Simulation summary

| Formula | Space group | System | measured | Theory | Remark | Result |
|---|---|---|---|---|---|---|
| β-Si3N4(0001) surface | - | 7.3 Å thick layer | Si3N4 (phase not stated): mean surface energy = 1.8 J/m² (clean powder surface) | PBEsol | doubtful: it includes the strain energy of another functional's geometry | surface energy 3.01 J/m2 |
| MoPAs | No. 8 | neutral Mo_As (6-fold site), 36-atom cell, μi = μi(pure element) | - | MACE-MPA-0 (machine-learned potential) | - | formation energy 1.71 eV |
| ZnMg2O3 | No. 164 | neutral Va_Zn, 48-atom cell, μi = μi(pure element) | - | PBE+D3 | doubtful: it includes the strain energy of another functional's geometry | formation energy 5.45 eV |
| NiPtSi2 | No. 31 | - | - | LDA | - | density of states within about 0.4 eV of the Fermi level 0.272 states/eV per atom |